Task: estimate the PBE+D3(BJ) result for a sheet of Mo4S3Te5 (space group Pm) (1 layer).
Answer: mean distance to the nearest neighbour 2.562 Å, height between the outermost atoms 10.57 Å, lattice constant a 3.308 Å and lattice constant b 6.009 Å

Q: What does PBE give for the MnNiTe₂(101̄0) surface (space group No. 164) (slab thickness = 10.5 Å)?
A: The mean distance to the nearest neighbour is 2.655 Å, the distance between the film's outermost nuclei is 9.435 Å and the shortest distance between two atoms is 2.595 Å.

Task: estimate the PBE result for a Fe-on-Ta substitution in a sheet of tantalum disulfide (TaS₂) (1 of 12 replaced) (remark: doubtful: it includes the strain energy of another functional's geometry).
Answer: substitution energy 1.8 eV

Q: What does PW91 give for a neutral Hf-on-Sn antisite in HfTiSn2S8 (space group C2/m) (24-atom cell, from the pure elements) (remark: doubtful: it includes the strain energy of another functional's geometry)?
A: The formation energy is -3.8 eV.

Task: estimate the HSE06@PBE result for a sheet of ordered In₀.₅Ga₀.₅S₀.₅Se₀.₅ (space group No. 8) (2 monolayers).
Answer: computed smallest direct gap 2.085 eV

Task: estimate the PBE result for YSc₂N₃ (space group No. 164).
Answer: formation energy -1.8 eV/atom

Task: estimate the HSEsol result for the ordered AlP₀.₅As₀.₅(112̄0) surface (space group No. 160) (slab thickness = 11.9 Å).
Answer: electron affinity 4.2 eV

Task: estimate the PBE result for the cubic ruthenium diselenide(001) surface (slab thickness = 5.9 Å) (remark: doubtful: it includes the strain energy of another functional's geometry).
Answer: surface energy 0.9 J/m2

Q: What does PBE give for AuCuSn2 (space group P-3m1)?
A: The density of states within about 0.2 eV of the Fermi level is 0.321 states/eV per atom and the mean Fermi velocity is 11.35 10⁵ m/s.

Q: What does PBE give for the neutral Si vacancy in silica (SiO₂) (space group No. 82) (supercell size: 36 atoms, chemical potential limit: O-rich) (remark: doubtful: it includes the strain energy of another functional's geometry)?
A: The formation energy is 4.8 eV.

Task: estimate the r2SCAN result for the (10-10) surface of α-Ta2C (space group P-3m1) (8.0 Å film).
Answer: surface energy 3.9 J/m2

Task: estimate the revPBE result for the ordered SnSi₁.₅Ge₀.₅C₂(112̄0) surface (space group No. 156) (slab thickness = 3.4 Å).
Answer: electron affinity 3.6 eV

Task: estimate the PET-OMat-S (machine-learned potential) result for CaIn₂Si₂ (space group No. 99).
Answer: shear modulus (Hill average) 22.41 GPa, Young's modulus (Hill average) 57.16 GPa, elastic constant C11 70.66 GPa, elastic constant C12 30.32 GPa, elastic constant C13 27.14 GPa and elastic constant C33 70.83 GPa

Q: What does PBEsol give for the neutral Si vacancy (site 2 of 2) in Pd₆Si₂Ge (space group No. 143) (supercell size: 27 atoms)?
A: The density of states within about 0.4 eV of the Fermi level is 0.351 states/eV per atom.

Q: What does r2SCAN give for Cd₁₂S₁₀TeSe (space group No. 1)?
A: The hole mass (harmonic mean over directions) is 0.416 m_e and the energy of mixing from Cd6S5Se and Cd6S5Te in the Cm structure is 0.001 meV/atom.

Task: estimate the PET-MAD-S 1.6 (machine-learned potential) result for the InGa₅As₆(010) surface (space group No. 8) (slab thickness = 12.2 Å).
Answer: surface energy 0.6 J/m2

Task: estimate the PBEsol result for the (100) surface of WMo3 (space group C2/m) (4.4 Å film).
Answer: surface energy 3.1 J/m2

Task: estimate the r2SCAN result for the HfSnO₄(100) surface (space group No. 65) (slab thickness = 13.6 Å).
Answer: ionization energy 7.8 eV

Task: estimate the PBEsol result for L10 PdAu (space group No. 123).
Answer: volume 16 Å³/atom

Q: What does PET-MAD-S 1.6 (machine-learned potential) give for the (11-20) surface of InAlN2 (space group P3m1) (5.0 Å film)?
A: The surface energy is 1.7 J/m2.

Q: What does PBE+D2 give for ZrSSe (space group R3m) (remark: doubtful)?
A: The density of states within about 0.2 eV of the Fermi level is 0.147 states/eV per atom.

Task: estimate the PBE+D3(BJ) result for a sheet of Ta2MoReS8 (space group Cm) (2 layers).
Answer: cleavage energy 0.6 J/m2

Task: estimate the r2SCAN result for a (111) film of diberyllium boride (Be₂B) (thickness: approx. 11 Å).
Answer: work function 4.5 eV

Q: What does LDA give for a neutral Zr vacancy in HfZrAl (space group Ima2) (24-atom cell)?
A: The mean outward shift of the defect site's first shell of neighbours is -0.087 Å and the largest shift of a host atom is 1.550 Å.